DFT results

formula & space group & functional & result \\
\hline
ZrRuAg2 & P4/mmm & r2SCAN+SOC & atomic volume 16.9 Å^3/atom \\
MgCd4S2Se3 & R3m & MS-PBEl & formation enthalpy -0.74 eV/atom \\